DFT results

Crystal	Symmetry	Functional	Remark	net spin moment [Bohr magnetons per atom]
PtIn6Ge2O9	#225	DFT (r2SCAN)	-	0.00
CaMgNi3B	#191	r2SCAN+rVV10	-	0.00
YZrRu2	#123	DFT-PBEsol	-	0.00
Sc2GeTe4	C2/m	DFT (r2SCAN)	-	0.00
Zn2SiTe4	#121	DFT (r2SCAN)	-	0.00
Bi16O25	#121	hybrid DFT (HSE06)	the magnetic order is undecided	0.05
Ag4Zn7In4SnTe16	#82	hybrid DFT (HSE06)	-	0.00
GdNiZn	Pnma	DFT (r2SCAN)	the magnetic order is undecided	0.00